Calculations on AlClI3 adsorbed on Al/Ni-terminated NiAl(110) with rev-vdW-DF2 (remark: an adsorbate has partly split) yield a shortest Al–Ni bond length between adsorbate and surface of 2.47 angstrom, a shortest bond from adsorbate Al to surface Al of 2.91 angstrom, a shortest I–Ni bond length between adsorbate and surface of 2.62 angstrom, a shortest I–Al bond length between adsorbate and surface of 2.92 angstrom, an internal Al-Cl bond length of the adsorbate of 2.15 angstrom and a r_max(Al–I), adsorbate-internal bonds of 3.14 angstrom.